First-principles data

When the reaction HfCl4 → HfCl3* + Cl* at a full inhibitor layer of butyl(dimethylamino)dimethylsilane (bound by SiMe2(nBu)(NMe2) + H* → SiC6H15* + C2H7N; 2.5 per nm²) on OH-terminated amorphous HfO2 (6.7 OH nm⁻²) (1.19 nm² slab cell, gas phase at 10 Pa) is calculated with transition-state theory on r²SCAN+rVV10 (remark: not checked against measurements; from a constrained structure, not a true saddle; in the adsorbed product the ligand only bridges to the surface; one patch of a glass that a learned potential made; other bonds change too; the top may be a constrained point on the way into the layer; the top of the way in, as none of the reaction's own was located; with estimated vibrations), the log10 of the reverse rate constant in s⁻¹ (250 °C) is -9.9.
When TiBr4 adsorbed on a full inhibitor layer of butanethiol (bound by BuSH → C4H9S* + ½ H2; 6.1 per nm²) on clean copper (111) surface (A = 1.48 nm² per cell) is calculated with rev-vdW-DF2//r²SCAN+rVV10 (remark: not checked against measurements), the molecular adsorption energy (negative if bound) is -0.51 eV.
We ran r²SCAN+rVV10 on tricarbonyl(trimethylenemethane)ruthenium adsorbed on hydroxylated α-cristobalite SiO2(101) (4.9 single silanols/nm²) (A = 1.63 nm² per cell) (remark: not checked against measurements) and found that its molecular adsorption energy (negative if bound) is -0.59 eV.
When the reaction C3H4F3S* → C3H4F3* + S* at a full inhibitor layer of CF3C2H4SH (bound by CF3C2H4SH → C3H4SF3* + ½ H2; 5.7 per nm²) on clean ruthenium (0001) surface (A = 1.57 nm² per cell) is calculated with optB88-vdW//r²SCAN+rVV10 (remark: r2SCAN+rVV10 missed its lab check on layers' densities and losses), the activation barrier is 0.80 eV.
When the reaction TaCl5 → TaCl4* + Cl* at a full inhibitor layer of aniline (bound by aniline → C6H6N* + ½ H2; 2.7 per nm²) on clean tungsten (110) surface (A = 1.48 nm² per cell) is calculated with r²SCAN+rVV10 (remark: not checked against measurements), the reaction energy (from the separated reactants to the adsorbed products) is -1.36 eV.
When the reaction MoO2Cl2 → MoO2Cl* + Cl* at a full inhibitor layer of 1,2-ethanedithiol (bound by ethanedithiol → C2H5S2* + ½ H2; 3.4 per nm²), less one molecule per cell, on bare TiN(100) (1.78 nm² cell) is calculated with rev-vdW-DF2//r²SCAN+rVV10 (remark: not checked against measurements; an unconfirmed saddle; the reference layer relaxed to a lower form), the transition-state energy (relative to the separated reactants) is -1.84 eV, the activation barrier (from the adsorbed state) is 0.72 eV and the shift of the transition-state energy by the inhibitor (inhibited less uninhibited surface, each at its best site) is 1.41 eV.
We ran rev-vdW-DF2//r²SCAN+rVV10 on the reaction Ru(tmm)(CO)3 → Ru(tmm)(CO)2* + CO (Ru(tmm)(CO)3 = tricarbonyl(trimethylenemethane)ruthenium) at a full inhibitor layer of aniline (bound by aniline → C6H6N* + H*; 2.7 per nm²) on bare noncrystalline Al2O3 (A = 1.11 nm² per cell) (remark: not checked against measurements; an unconfirmed saddle; one patch of a glass that a learned potential made) and found that its transition-state energy (relative to the separated reactants) is 1.86 eV, its activation barrier (from the adsorbed state) is 2.73 eV and its shift of the transition-state energy by the inhibitor (inhibited less uninhibited surface, each at its best site) is 1.66 eV.
When H2 adsorbed on β-Si3N4(0001) with 6.0 OH and 6.0 NH per nm², carrying the product of O-H* + Ru(PhEt)(Et-chd) → O-Ru(PhEt)(Et-chd·H)* (A = 1.50 nm² per cell) is calculated with rev-vdW-DF2//r²SCAN+rVV10 (remark: not checked against measurements; the slab has a lower form), the molecular adsorption energy (negative if bound) is -0.09 eV.
We ran transition-state theory on rev-vdW-DF2//r²SCAN+rVV10 on MoF6 adsorbed on a full inhibitor layer of butanethiol (bound by BuSH → C4H9S* + ½ H2; 5.9 per nm²) on clean molybdenum (110) surface (1.54 nm² slab cell, gas phase at 10 Pa) (remark: not checked against measurements; each molecule is taken to wait as the bound ion; the adsorbed precursor is ionized, so this holds only at about one per cell; with estimated vibrations) and found that its log10 of the equilibrium fractional coverage by the intact molecule, ignoring reactions (400 °C) is -2.7.